Computed values

With HSE06, we obtain for Ag3SbS4 (I-42m) a net moment of 0.00 μB/atom.

Calculations on an inverse perovskite Sc3AlN(100) slab with the study of adsorption in BEEF-vdW (on RPBE's structures) yield a spread of the adsorption energy of O over BEEF-vdW's ensemble of 0.44 eV.